First-principles data

A surface Ga atom (bonded to 4 O, and to N of the adsorbate; 0.9 Å below the adsorbate-free surface's top heavy atom) beside intact adsorbed SiH(NMe2)3 on InGaZnO4 (amorphous, 6.9 surface OH per nm²) (coverage 0.86 per nm²) was studied in HSE06 ΔSCF on r2SCAN+rVV10 geometries (remark: its lab check passed, but had no case like this; one small patch, and a learned potential made the glass; the surface is metastable, as it has a lower form; at best metastable, as a reacted form is lower), where its gallium 2p3/2 core-electron binding energy shift (ΔCEBE) from the same level in the substrate equals 0.20 eV.